Calculated properties

Q: What does DD-PBE0 on HSE06 geometries give for W$_\text{Hf}$–Sr$_\text{Hf}$ in HfZrO$_{4}$ (HZO) (Pc, no. 7) (polar orthorhombic phase, Hf and Zr in alternate (001) planes, charge +1, spin 1/2, about C1 symmetry, nucleus: Zr with 7 O at 2.02 to 2.33 Å, 2.1 Å from the atom with the most spin) (remark: this charge is never the stable one; the isotropic part lacks core polarization)?
A: The Zr-91 spin-dipolar hyperfine constant A$_{dip}$ (A∥ = A$_{iso}$ + 2A_dip) is 0.82 MHz.

Q: What does HSE06 hybrid DFT give for Mg on Zr's site next to Nb on Zr's site in monoclinic ZrO2 (P21/c) (charge -2, spin 1/2, about C1 symmetry, nucleus: Zr with 7 O at 2.06 to 2.28 Å, 3.44 Å from the atom with the most spin) (remark: hardly checked against measurements for such a metal; the isotropic part lacks core polarization)?
A: The Zr-91 spin-dipolar hyperfine constant A$_{dip}$ (A∥ = A$_{iso}$ + 2A_dip) is 0.50 MHz.